Calculated properties

DFT-r2SCAN run on YbHOSe (P21/m) (remark: 4f levels left out) finished: Voigt–Reuss–Hill shear modulus = 32.43 GPa, isotropic Young's modulus in the Voigt–Reuss–Hill (VRH) scheme = 84.94 GPa, polycrystalline Poisson's ratio ν (Hill average) = 0.310, polycrystalline longitudinal elastic wave velocity v_l = 4.076 km/s, shear sound speed (polycrystalline) = 2.141 km/s
vdW-DF-cx run on Hf6Zn4CdSi (Cmmm) finished: density of states within about 0.4 eV of the Fermi energy = 0.713 states/eV per atom